Ca7Ga16CrSe16S16 in P2 | r²SCANh | density: 4.00 g/cm³ | energy above competing phases: 42 meV/atom
YOsIr in R-3m | DFT (r2SCAN) | energy of formation: -0.6 eV/atom